- monoclinic SrZn2Cl6 (No. 12): PBEsol average electronic part of the relative permittivity 2.884, directionally averaged long-wavelength refractive index 1.698